{"formula": "Al3PAs2", "sg": "P3m1, No. 156", "xc": "DFT-LDA", "formation energy per atom [eV per atom]": -0.5}